Calculations on the (001) surface of CoNi4 [I4/m] (3.5 Å film) with DFT-HSE06 yield a calculated band gap of 0.00 eV.
Calculations on Fe substituting for Mn in Sr2MnS2F2 [P-4m2] (1 in 4) with DFT-r2SCAN yield a lattice constant a of 3.930 Å, a lattice constant c of 8.784 Å, a mean distance from the doped site to its 4 nearest neighbours of 2.375 Å and a change in volume per atom of -0.846 %.
Calculations on Li3AcBi2 [P-3m1] with PET-MAD-S 1.6 (machine-learned potential) yield a volume of 26.1 Å³/atom.
With optPBE-vdW, we obtain for RuCo2Ni2 (100) [C2/m] (thickness t = 10.8 Å) a work function of 5.09 eV.
Calculations on Sn2TeSeO10 [C2] with DFT-PBEsol yield a volume of 15.1 Å³/atom.
With HSEsol, we obtain for Pt2Ni3 (110) [I4/mmm] (thickness t = 7.6 Å) a calculated band gap of 0.00 eV.
Calculations on Cu2Ru10Ir15Co9 [P31m] (middle pair) with DFT-r2SCAN yield a lattice constant a of 4.644 Å, a lattice constant c of 25.45 Å and a shortest distance between the two Cu atoms of 4.072 Å.
Calculations on Ba2PbF6 (001) [Immm] (thickness t = 12.8 Å) with DFT-HSE06 yield an electron affinity of 0.47 eV.
Calculations on Ag2Cu3 [R-3m] with DFT-r2SCAN yield a volume of 14.0 Å³/atom.
With HISS, we obtain for Fe8Zn (110) [I4/mmm] (thickness t = 11.9 Å) a calculated band gap of 0.00 eV.
With PBEsol+D3, we obtain for a Hg-for-Ga substitution (site 3 of 6) in Ga6AlP6As [R3m] (1 in every 18 substituted) a calculated widest gap near the Fermi level of 0.959 eV and a calculated gap between filled and empty levels of 0.000 eV.
Calculations on an Ag-for-In substitution (site 1 of 3) in Y2PdIn8 [P4/mmm] (1 in every 24 substituted) with PET-OMat-S (machine-learned potential) yield a substitution energy of 0.08 eV.
Calculations on an In-for-Tl substitution in BaTl2S2 [R-3m] (1 in every 14 substituted) with r²SCAN+rVV10 yield a calculated widest gap near the Fermi level of 1.771 eV and a calculated gap between filled and empty levels of 1.771 eV.
Calculations on WRh3 [Pmmn] with r²SCAN+D3(BJ)+SOC yield a density of states within about 0.2 eV of the Fermi level of 0.805 states/eV per atom.
Calculations on SnTeO5 [C2/c] with DFT-r2SCAN (remark: doubtful) yield a hole mass (harmonic mean over directions) of 3.107 m_e.
With DFT-PBEsol, we obtain for BaPt4Si4 [I4/m] a bulk modulus of 137 GPa.
With PBEsol+SOC, we obtain for the (100) surface of Pt6Ni5Al [C2/m] (6.5 Å film) a net magnetic moment of 0.35 μB/atom.
Calculations on a neutral Ti-site vacancy (next to 5 C and 1 N) in Ti2NbC2N [I4mm] (30-atom supercell) with DFT-r2SCAN yield a mean outward shift of the defect site's first shell of neighbours of 0.068 Å and a largest shift of a host atom of 0.103 Å.
Calculations on the (100) surface of BaH2TeO2F4 [Pmn21] (8.2 Å film) with DFT-PBEsol yield a surface energy of 0.20 J/m2.
Calculations on a Ga-for-Zn substitution in HfIr2Zn [Fm-3m] (1 in every 8 substituted) with DFT-r2SCAN (remark: doubtful) yield a density of states within about 0.4 eV of the Fermi level of 0.391 states/eV per atom.
With rVV10, we obtain for MoOCl3 [P21/c] a calculated gap between filled and empty levels of 0.862 eV.
With r²SCAN+rVV10, we obtain for a neutral Mg-site vacancy in Mg3Y3Rh2Zn [P31m] (supercell size: 27 atoms, reference: pure elements) a formation energy of 0.60 eV.
Calculations on a Ti-for-Hf substitution (3-fold site) in Hf4CrN3 [P63/mmc] (4.17% Ti-doped) with DFT-PBEsol yield a lattice constant a of 3.145 Å, a lattice constant c of 24.34 Å, a mean distance from the doped site to its 3 nearest neighbours of 2.080 Å and a change in volume per atom of -0.580 %.
Calculations on a neutral Cu-on-Sc antisite defect in ScNi4Cu [F-43m] (24-atom supercell) with DFT-HSE06 yield a density of states within about 0.4 eV of the Fermi level of 0.618 states/eV per atom.
Calculations on SnGeSSe3 [P21/m] with HSE06+D3 yield a lattice constant a of 6.300 Å, a lattice constant b of 3.658 Å, a lattice constant c of 12.63 Å, a density of 5.250 g/cm³, a mean distance to the nearest neighbour of 2.528 Å and a β of the conventional cell of 90.15 °.
With optPBE-vdW, we obtain for an ultrathin sheet of In5GaSe3S3 [Cm] (2L) an ionization energy of 6.02 eV.
Calculations on In3Al2P3As2 [Imm2] with DFT-r2SCAN yield a calculated widest gap near the Fermi level of 1.266 eV and a calculated gap between filled and empty levels of 1.266 eV.
Calculations on Pt4GeSi [P4/mmm] with DFT-r2SCAN yield a density of states within about 0.4 eV of the Fermi level of 0.256 states/eV per atom.
With LAK, we obtain for Mg2GaAlIn2O8 [Cm] a mean electron effective mass of 0.29 m_e.
Calculations on P substituting for N (next to 2 In, 3 Sc and 1 Y) in Y3Sc2InN6 [Cm] (1 in 12) with DFT-HSE06 yield a calculated widest gap near the Fermi level of 1.322 eV and a calculated gap between filled and empty levels of 1.322 eV.
Calculations on neutral B at an interstitial site in WMoCu2Al8 [P312] (supercell size: 36 atoms, reference: pure elements) with DFT-PBEsol yield a formation energy of 0.38 eV.
Calculations on Nb2Rh2InSb (110) [I-42d] (thickness t = 6.5 Å) with DFT-r2SCAN yield a surface energy of 2.01 J/m2.